Calculations on CoV$_{2}$O$_{4}$ (I4$_{1}$/amd) (double counting: fixed, kelvin: 600) with PBEsol+DMFT at 600 K with a fixed double counting, paramagnetic yield a maximum persistent local moment μ$_{loc}$ (one Cartesian component, paramagnetic DMFT) of 2.8 μ_B and a maximum DMFT instantaneous local moment √⟨m_z²⟩ of 2.81 μ_B.

Calculations on CaCrCl$_{4}$ (I4/mcm) (double counting: following, kelvin: 600) with PBEsol+DMFT at 600 K, paramagnetic yield a maximum persistent local moment μ$_{loc}$ (one Cartesian component, paramagnetic DMFT) of 4.0 μ_B.